DFT results

GGA-PBEsol gives rhombohedral CdZn<sub>6</sub>S<sub>7</sub> in No. 160 an elastic stiffness constant C<sub>33</sub> of 139.4 GPa, an elastic stiffness constant C<sub>44</sub> of 26.35 GPa, a Hill-averaged Poisson ratio of 0.320, a polycrystalline longitudinal sound velocity of 5.183 km s⁻¹, a polycrystalline shear wave velocity of 2.669 km s⁻¹ and a Θ<sub>D</sub> (elastic) of 328.2 K.

GGA-PBEsol predicts that hexagonal TiW<sub>3</sub>CN<sub>3</sub> in No. 187 has an elastic stiffness constant C<sub>33</sub> of 899.0 GPa, an elastic stiffness constant C<sub>44</sub> of 254.3 GPa, a Hill-averaged Poisson ratio of 0.219, a polycrystalline longitudinal sound velocity of 7.341 km s⁻¹, a polycrystalline shear wave velocity of 4.402 km s⁻¹ and a Θ<sub>D</sub> (elastic) of 675.0 K.

GGA-PBEsol predicts that tetragonal Zr<sub>4</sub>Ta<sub>3</sub>TiGe<sub>4</sub> in No. 121 has an elastic stiffness constant C<sub>33</sub> of 323.7 GPa, an elastic stiffness constant C<sub>44</sub> of 87.90 GPa, a Hill-averaged Poisson ratio of 0.305, a polycrystalline longitudinal sound velocity of 5.143 km s⁻¹, a polycrystalline shear wave velocity of 2.725 km s⁻¹ and a Θ<sub>D</sub> (elastic) of 345.7 K.

HSE gives rhombohedral Ba<sub>2</sub>Mg<sub>3</sub>Al in No. 166 an elastic stiffness constant C<sub>33</sub> of 46.17 GPa, an elastic stiffness constant C<sub>44</sub> of 16.15 GPa, a Hill-averaged Poisson ratio of 0.245, a polycrystalline longitudinal sound velocity of 3.792 km s⁻¹, a polycrystalline shear wave velocity of 2.202 km s⁻¹ and a Θ<sub>D</sub> (elastic) of 229.6 K.